Simulation summary

Compound, Space group, Theory, net magnetic moment μ [μ_B/atom]
Mn-Co-Cu-Al compound Mn9Co8CuAl18, "C2/m, No. 12", r²SCAN, 0.63